| compound | symmetry | theory | bulk modulus K [GPa] |
|---|---|---|---|
| tetragonal intermetallic Mg2TiSn | P4/mmm, No. 123 | MACE-MPA-0 (machine-learned potential) | 65 |